First-principles data

According to RPBE//r²SCAN+rVV10, the reaction AlMe3 → AlMe2* + Me* (dissociative adsorption) on bare β-Si3N4(0001) (1.50 nm² cell) (remark: not checked against measurements; other bonds change too) has a reaction energy ΔE$_{r}$ with respect to the isolated reactants of -4.31 eV.

According to HSE06-D3(BJ)//r²SCAN+rVV10 with a ωB97M-V cluster correction, the etch step F(g) → F (on the site's own Si), with the surface's Si-Si parted (the first reaction of F• near the Si-Si dimer bond of (*Si)2(*SiF)SiF; biaxially strained by -2%) on Si(100)-(2×1), with one F on each dimer atom (1.14 nm² cell) (remark: not checked against measurements) has a ΔE$_{rxn}$ from isolated reactants to product of -3.54 eV.

According to rev-vdW-DF2//r²SCAN+rVV10, the etch step *HfF5 + *O + HF(g) + H2O(g) → *HfF5-F + *O-H + H2O(g) (HF splitting its H-F bond over HfF5 and O, with H2O as the proton's relay) on amorphous HfO2 with 6.7 F per nm² (at a site where one Hf atom starts bonded to F at 1.89, F at 2.06, F at 2.09, F at 2.15, F at 2.16, O at 1.96 Å, 1.19 nm² cell) (remark: not checked against measurements; an adsorbed atom ends beneath the surface; one patch of a glass that a learned potential made; one site of one small amorphous model; the surface is metastable, as it has a lower form) has a reaction energy ΔE = E(separated products) − E(separated reactants), best site found of -0.67 eV.

At the RPBE//r²SCAN+rVV10 level, the ligand transfer F* + AlCl(CH3)2 → CH3* + AlFCl(CH3), which hands CH3 to a top Hf atom (originally bonded to 6 F; already with 2 CH3 in place of as many F) on (100) HfF$_{4}$ surface (1.52 nm² surface cell) (remark: not checked against measurements; other bonds change too) shows an energy of the adsorbed products relative to the separated reactants, before desorption of 1.12 eV.

According to optB88-vdW//rev-vdW-DF2, the elementary step CH$_{3}$CH$_{2}$OH* → CH$_{2}$CH$_{2}$OH* + H* on CH$_{2}$CHCH$_{2}$-covered Ir(111) with 2.9 preadsorbed CH$_{2}$CHCH$_{2}$ per nm² (surface cell area 1.03 nm²) (remark: not checked against measurements) has a reaction energy E$_{rxn}$, non-interacting separate adsorbates of 0.08 eV.

At the optB88-vdW//rev-vdW-DF2 level, the reaction H2O* → OH* + H* on Rh(211) precovered with 5.6 Cl per nm² (1.07 nm² cell) (remark: not checked against measurements) shows a reaction energy E$_{rxn}$, non-interacting separate adsorbates of 0.45 eV.

At the r²SCAN+rVV10 level, the etch step *OH + *OH → *O + H2O(g) (H2O forming from OH and a neighbouring OH; once the site has reacted with 2 HCl) on bare GeO$_{2}$ rutile (110) (1.07 nm² surface cell) (remark: not checked against measurements; sensitive to the slab's thickness; the initial surface may have a lower form) shows a reaction energy (products separated) of 3.43 eV and an E(adsorbed products) − E(reactants), before desorption of 1.45 eV.

According to rev-vdW-DF2//r²SCAN+rVV10, the reaction BH2* → BH* + H* (decomposition of an adsorbed fragment; the group's H moves to a surface Ge atom that is three or more bonds from its site, and its B atom bonds to a surface Ge atom that is two bonds from its site) at the two atoms of one dimer (Ge-BH2 and Ge-H) on otherwise clean Ge(001)-2×1, strained by −1.5% in its plane (2.48 nm² cell) (remark: not checked against measurements; the surface rearranged as it relaxed) has an energy of reaction to the product, lowest-energy site found of 0.17 eV.

According to optB88-vdW//rev-vdW-DF2, ZrF$_{4}$(ads) → ZrF$_{3}$(ads) + F(ads) on clean Si-terminated ZrSi$_{2}$(021), axes c < a < b (remark: this method puts whole depositions too far uphill) has a reaction energy E$_{rxn}$, non-interacting separate adsorbates of -0.13 eV.

At the optB88-vdW//rev-vdW-DF2 level, Hf(NH$_{2}$)Br$_{4}$(ads) → Hf(NH$_{2}$)Br$_{3}$(ads) + Br(ads) on HfN(100) with mixed Hf/N termination (remark: this method puts whole depositions too far uphill) shows a reaction energy E$_{rxn}$, non-interacting separate adsorbates of -0.63 eV.

According to rev-vdW-DF2//r²SCAN+rVV10, the reaction O-AlMe2* + glycol → O-AlMe(OCH2CH2OH)* + CH4 (co-reactant's ligand exchange; following O-H* + AlMe3 → O-AlMe2* + CH4; the grafted Al is bonded to one O and one OH of the surface) on α-cristobalite SiO$_{2}$(101) at a hydroxyl coverage of 4.9 nm⁻² (one OH per silanol Si) (1.63 nm² supercell) (remark: not checked against measurements) has a reaction energy from separated reactants to separated products of -1.66 eV, a ΔE from infinitely separated reactants to infinitely separated products for the best of the sites tested of -2.32 eV, an energy of reaction with all products still adsorbed, relative to the isolated reactants of -1.78 eV and an E$_{des}$ of the gas-phase product of 0.12 eV.

At the r²SCAN+rVV10//rev-vdW-DF2 level, dissociation of adsorbed OH into H and O on the mixed Al/Rh-terminated (110) surface of RhAl at a precoverage of 8.9 O per nm² (surface cell area 1.01 nm²) (remark: not checked against measurements; the surface itself rearranges; the layer rearranges into a higher form than its reference, and a lower one may exist; may include a further rebuilding of the surface) shows a reaction energy E$_{rxn}$, non-interacting separate adsorbates of 0.57 eV.

According to rev-vdW-DF2, bond scission CH$_{3}$OH* → CH$_{3}$O* + H* on Mo(110) bearing 1.1 coadsorbed toluene per nm² (surface cell area 1.75 nm²) (remark: not checked against measurements) has a reaction energy E$_{rxn}$, non-interacting separate adsorbates of -1.62 eV.

At the r²SCAN+rVV10//rev-vdW-DF2 level, the reaction SiH$_{2}$I$_{2}$* → SiH$_{2}$I* + I* on Si-terminated TaSi$_{2}$(10-12) precovered with 3.9 N(CH$_{3}$)$_{2}$ per nm² (surface cell area 1.53 nm²) (remark: not checked against measurements; an adsorbed state may be short-lived; it may split as it lands; the surface itself rearranges; the layer rearranges into a higher form than its reference, and a lower one may exist) shows a reaction energy E$_{rxn}$, non-interacting separate adsorbates of -0.86 eV.

At the rev-vdW-DF2 level, the reaction Me-amd* → CH3NC(CH3)NCH2* + H* on Al-terminated Ni2Al3(10-11) (Me-amd: N,N'-dimethylacetamidinate) (remark: not checked against measurements) shows a reaction energy E$_{rxn}$, non-interacting separate adsorbates of -0.20 eV.

According to r²SCAN+rVV10//rev-vdW-DF2, SiH$_{3}$Br* → SiH$_{3}$* + Br* on the Si/Ti-terminated C54-TiSi$_{2}$(131) surface (lattice parameters a < b < c) (remark: not checked against measurements) has a reaction energy E$_{rxn}$, non-interacting separate adsorbates of -1.26 eV.

At the RPBE//r²SCAN+rVV10 level, the etch step F2(g) → F (on 1 O) + F (on 2 Zn) (F2 breaking its F-F bond) on bare amorphous InGaZnO4 (1.16 nm² cell) (remark: not checked against measurements; a lower product lies off this path; one patch of a glass that a learned potential made) shows a ΔE$_{rxn}$ from isolated reactants to product of -2.21 eV.

According to r²SCAN+rVV10//rev-vdW-DF2, *CH$_{3}$CC → *CH$_{2}$CC + *H on NiAl(100) (Al-terminated) (remark: not checked against measurements) has a reaction energy E$_{rxn}$, non-interacting separate adsorbates of -0.38 eV.

According to rev-vdW-DF2//r²SCAN+rVV10, the reaction O-H* + O-HfCl3* → (O)2HfCl2* + HCl (later ligand exchange; following O-H* + HfCl4 → O-HfCl3* + HCl; the grafted Hf is bonded to one O and two OH of the surface) on hydroxyl-terminated α-Al$_{2}$O$_{3}$(0001), 15.3 bridging OH per nm² (1.37 nm² surface cell) (remark: not checked against measurements) has a reaction energy to infinitely separated products (best site among those sampled) of 1.46 eV.

At the RPBE//r²SCAN+rVV10 level, the etch step (*Si)3CH + OH(g) → (*Si)3C• + H2O(g) (OH• taking H) on H-terminated 4H-SiC(000-1), one H per top C atom (0.98 nm² surface cell) (remark: not checked against measurements; on the hexagonally stacked one of this polytype's two terraces) shows a reaction energy from the separated reactants to the separated products of -0.97 eV, an energy of the adsorbed products relative to the separated reactants, before desorption of -1.05 eV and a desorption energy of the volatile product of 0.08 eV.

According to optB88-vdW//rev-vdW-DF2, the reaction cyclo[CH(SiCl2)CHCHCHCH]* → (Cp)* + SiCl2* on Si-terminated Mo5Si3(110) (remark: not checked against measurements) has a reaction energy E$_{rxn}$, non-interacting separate adsorbates of 0.34 eV.

At the rev-vdW-DF2 level, the Al(CH$_{3}$)$_{2}$ClI* → Al(CH$_{3}$)$_{2}$Cl* + I* step on Al-terminated D0₂₃-ZrAl$_{3}$(110) (remark: this method puts whole depositions too far uphill) shows a reaction energy E$_{rxn}$, non-interacting separate adsorbates of -0.58 eV.

At the RPBE//rev-vdW-DF2 level, the reaction H2* → 2 H* on Al-terminated RuAl(100) precovered with 3.7 N(CH3)2 per nm² (1.07 nm² cell) (remark: not checked against measurements; the layer rearranges into a lower form than its reference; the layer has a lower arrangement that the search missed) shows a reaction energy E$_{rxn}$, non-interacting separate adsorbates of -0.14 eV.

At the rev-vdW-DF2 on r²SCAN+rVV10 geometries level, the reaction Ge-Se + H2S → Ge-SH + H-Se of one molecule with one Ge-Se bond in amorphous-phase GeSe$_{2}$ (site selected as typical, Ge–Se distance 2.36 Å, first shell of 4 Se for the attacked Ge and 2 Ge for the leaving Se, Ge–Se–Ge = 102°) (remark: the same calculation in r2SCAN+rVV10 missed its lab check on reaction energies; a learned potential made the glass) shows an E(product) − E(empty glass) − E(free molecule) of 0.51 eV.